First-principles data

At the transition-state theory on r2SCAN+rVV10 level, the reaction SiH3Cl(g) → SiH2Cl* + H* (dissociative adsorption) at two neighbouring atoms of a step's edge (bare Si and bare Si) on otherwise H-covered Si(001)-2×1 with unrebonded SB steps (4.73 nm² cell) (remark: this method missed its lab check on barriers; a spin crossing wasn't calculated; its electronic state is in doubt) shows a log10(rate/s⁻¹) per free site from the gas at 1 Torr, 400 °C of 3.0, a log10(rate/s⁻¹) per free site from the gas at 1 Torr, 600 °C of 3.0, a log10(rate/s⁻¹) per free site from the gas at 1 Torr, 800 °C of 3.0, a log10(rate/s⁻¹) per free site from the gas at 1 Torr, 1000 °C of 3.1, a log k (base 10, s⁻¹) referenced to the adsorbed state, T = 400 °C of 11.1 and a log k (base 10, s⁻¹) referenced to the adsorbed state, T = 600 °C of 11.3.